First-principles data

crystal; space group; system; method; remark; result
ordered SnS₀.₅Se₁.₅; P3̄m1, trigonal; -; LDA; -; computed band gap 0.0 eV
L10 FePd; P4/mmm; spins alternating (100) planes; PBEsol; -; cell volume per atom 13 Å³/atom
Sb3Se2S; P-3m1; on the lattice of Bi3Se2S; LDA; doubtful; near-Fermi-level density of states (DOS, window half-width ≈ 0.2 eV) 0.495 states/eV per atom
LaGe2SbTe5; P3m1; -; rev-vdW-DF2; -; computed band gap 0.6 eV